DFT results

Compound & Case & Functional & Remark & Result \\
\hline
a free-standing (010) film of 2 cation layers cut from antipolar orthorhombic (Pbca) Hf0.5Zr0.5O2 & indexed on a 10.0 × 5.2 × 5.1 Å cell, Hf and Zr in alternate planes, bare & r²SCAN+rVV10 & not checked against measurements; the film left that phase as it relaxed, and what it became depends on the search & mean cation–anion bond length in cation layer 1 (numbered from the higher-vacuum-level side) 2.053 Å; mean cation–anion bond length in cation layer 2 (numbered from the higher-vacuum-level side) 2.056 Å \\
isolated slab with 6 metal-atom layers built from bulk ferroelectric Pca21 ZrO2 in the (010) orientation & polar axis c, 1×2 cell, bare & r²SCAN+rVV10 & not checked against measurements & mean cation–anion bond length in cation layer 1 (numbered from the higher-vacuum-level side) 2.063 Å; mean cation–anion bond length in cation layer 2 (numbered from the higher-vacuum-level side) 2.154 Å; mean cation–anion bond length in cation layer 3 (numbered from the higher-vacuum-level side) 2.165 Å; mean cation–anion bond length in cation layer 4 (numbered from the higher-vacuum-level side) 2.146 Å; mean cation–anion bond length in cation layer 5 (numbered from the higher-vacuum-level side) 2.143 Å; mean cation–anion bond length in cation layer 6 (numbered from the higher-vacuum-level side) 2.088 Å \\
unsupported 3-cation-layer HfO2 (111) slab cleaved from the monoclinic P21/c phase & with 4 × (O replaced by 2 F) on each face per 49 Å² cell & r²SCAN+rVV10 & not checked against measurements & average bond distance in metal layer 1 counting inward from the surface (mean of top and bottom) 2.081 Å; average bond distance in metal layer 2 counting inward from the surface (mean of top and bottom) 2.129 Å \\